Mn3Mg2Li2As4 (I-42m, #121) was studied in r²SCAN+rVV10, where its net magnetization equals 0.00 μB per atom.